Simulation summary

cubic aluminium (space group Fm-3m, No. 225), Cu_Al–Ti_Al defect pair, 108-site supercell, 4.85 Å apart, on lattice sites 4.88 Å apart, sharing 2 host neighbours by PBEsol on rescaled r²SCAN geometries (remark: the same calculation in r2SCAN missed its lab check on indium's pairs in Cu and Ag; takes r2SCAN's k-mesh correction, which is too large for this functional; may not be converged with the k-mesh) => pair binding energy (positive when binding is favorable) 0.068 eV
elemental silicon-I, C interstitial complexed with a F interstitial, charge 0, spin 1/2, about Cs symmetry, nucleus: F with 1 Si at 1.66 Å, part of the defect, 2.7 Å from the atom with the most spin by DD-PBE0 on HSE06 geometries (remark: sensitive to the k-mesh) => local spin population from Voronoi analysis 0.000 electrons
reaction 2 Ru(acac)3(g) + 12 SiH2Cl2(g) → Ru2Si3(s) + 9 SiCl2(g) + 9 C2H2(g) + 12 CO(g) + 21 H2(g) + 6 HCl(g), acac: acetylacetonate by ωB97M-V with measured sublimation enthalpies and rev-vdW-DF2's formation energy of the solid (remark: this method missed its lab check) => ΔH_rxn(298 K) 45.26 eV
solid Al(NMe3)2Cl2H, molecular crystal, space group Pnma, 4 formula units per primitive cell by PBE0-D4//rev-vdW-DF2 (remark: the same calculation in rev-vdW-DF2 missed its lab check on differences between like compounds) => sublimation energy at 0 K without ZPE 84.8 kJ mol⁻¹, approximate solid-to-gas enthalpy change at 298 K (static energy change − 2RT) 79.9 kJ mol⁻¹, dispersion component (D4) of the static energy of sublimation 83.1 kJ mol⁻¹
hexagonal zinc monosulfide (space group P6₃mc, No. 186), four-layer ABC-stacked (cubic) inclusion on (0001), both faces together by LDA on r²SCAN geometries (remark: not checked against measurements) => fault energy per unit area -34.9 mJ/m²
an isolated pair of neutral Mg and Sc atoms, lowest electronic state found, classical scattering by the repulsive part of the potential, by centre-of-mass energy by scalar-relativistic LDA (remark: not checked against measurements) => momentum-transport cross section for collisions at 100 eV 3.12 Å², momentum-transport cross section for collisions at 300 eV 1.61 Å², momentum-transport cross section for collisions at 1000 eV 0.720 Å², momentum-transport cross section for collisions at 3000 eV 0.312 Å²
bare Mo(110), reaction [C5H4N]* + Mo(CO)6 → [C5H4N]Mo(CO)5* + CO at a full inhibitor layer of pyridine (bound by pyridine → C5H4N* + ½ H2; 4.6 per nm²), 1.54 nm² cell by rev-vdW-DF2//r²SCAN+rVV10 (remark: not checked against measurements) => ΔE_rxn (separated reactants → adsorbed products) 1.28 eV, reaction energy from the separated reactants to the separated products 1.87 eV
monolayer HfS₂ supported by a polar CuInP₂S₆ monolayer, √3×√3 on 1×1 cells, rotated by 30°, the polar layer strained to fit by r²SCAN+rVV10 (remark: not checked against measurements) => biaxial lattice strain on CuInP₂S₆ 3.21 %, magnitude of the electrostatic potential step across a lone CuInP2S6 layer on this lattice 0.502 V, biaxial lattice strain on HfS₂ 0.00 %